DFT results

| compound | space group | theory | remark | E<sub>f</sub> [eV per atom] |
|---|---|---|---|---|
| CoSbS | P213 | DFT-LDA | doubtful: it includes the strain energy of another functional's geometry | -0.55 |
| strontium lanthanum palladium arsenide SrLaPd<sub>4</sub>As<sub>4</sub> | C2/m, No. 12 | GGA-PBE | doubtful: it includes the strain energy of another functional's geometry | -0.81 |
| BaSrZrTiO<sub>6</sub> | Pmmm, No. 47 | GGA-PBEsol | - | -3.30 |
| scandium aluminum indium nitride Sc<sub>5</sub>Al<sub>2</sub>InN<sub>8</sub> | Cmm2, No. 35 | AM05 | doubtful: it includes the strain energy of another functional's geometry | -1.40 |